Simulation summary

r2SCAN+rVV10 run on YBi4S7 in Cm finished: elastic constant (C11) = 64.2 GPa, elastic constant (C12) = 48.7 GPa, elastic constant (C13) = 30.5 GPa, elastic constant (C22) = 81.9 GPa, elastic constant (C23) = 26.5 GPa, elastic constant (C33) = 55.8 GPa
r2SCAN run on Pd3 Rh1 Sn4 in Pm, monoclinic finished: elastic constant (C46) = -1.8 GPa
r2SCAN run on O8 P2 Pt1 Sr1 in C2/c, monoclinic finished: elastic constant (C44) = 59.6 GPa, elastic constant (C55) = 38.2 GPa, elastic constant (C66) = 52.3 GPa, elastic constant (C15) = 13.2 GPa, elastic constant (C25) = 15.0 GPa, elastic constant (C35) = 13.1 GPa
r2SCAN+rVV10 run on Cs6 S6 U1 in R3̄, rhombohedral finished: elastic constant (C11) = 46.5 GPa, elastic constant (C12) = 14.2 GPa, elastic constant (C13) = 20.4 GPa, elastic constant (C33) = 23.4 GPa, elastic constant (C44) = 14.1 GPa, elastic constant (C14) = 1.5 GPa
r2SCAN run on Y2RhAuC in P4/mmm finished: elastic constant (C11) = 212 GPa, elastic constant (C12) = 51.0 GPa, elastic constant (C13) = 61.6 GPa, elastic constant (C33) = 380 GPa, elastic constant (C44) = 36.9 GPa, elastic constant (C66) = 46.2 GPa
r2SCAN run on Ag1 Ba1 F4 in Cmcm, orthorhombic finished: elastic constant (C44) = 9.4 GPa, elastic constant (C55) = 25.4 GPa, elastic constant (C66) = 4.3 GPa
r2SCAN run on Al2 Ga1 Ge2 Pd1 Sc3 in Amm2, orthorhombic finished: elastic constant (C11) = 193 GPa, elastic constant (C12) = 70.7 GPa, elastic constant (C13) = 71.7 GPa, elastic constant (C22) = 183 GPa, elastic constant (C23) = 64.9 GPa, elastic constant (C33) = 173 GPa
r2SCAN run on Cu3 S1 Se2 in Cmcm, orthorhombic finished: elastic constant (C44) = 20.6 GPa, elastic constant (C55) = 14.9 GPa, elastic constant (C66) = 20.8 GPa
r2SCAN+U run on B2 Fe1 O6 Pb1 in R3̄, rhombohedral finished: elastic constant (C11) = 280 GPa, elastic constant (C12) = 103 GPa, elastic constant (C13) = 88.9 GPa, elastic constant (C33) = 154 GPa, elastic constant (C44) = 57.9 GPa, elastic constant (C14) = 18.4 GPa
r2SCAN+rVV10 run on C₁₅H₁₇AgN₂O₂S in P1̄, triclinic finished: elastic constant (C44) = 5.3 GPa, elastic constant (C55) = 7.9 GPa, elastic constant (C66) = 8.6 GPa, elastic constant (C14) = 0.9 GPa, elastic constant (C15) = -4.7 GPa, elastic constant (C16) = -0.2 GPa
r2SCAN run on Ba1 Ir1 Rh1 Sn2 in P4/nmm, tetragonal finished: elastic constant (C11) = 131 GPa, elastic constant (C12) = 78.0 GPa, elastic constant (C13) = 86.6 GPa, elastic constant (C33) = 129 GPa, elastic constant (C44) = 35.1 GPa, elastic constant (C66) = 15.7 GPa
r2SCAN run on B4 La5 N9 in Pbcm, orthorhombic finished: elastic constant (C44) = 55.1 GPa, elastic constant (C55) = 56.8 GPa, elastic constant (C66) = 76.7 GPa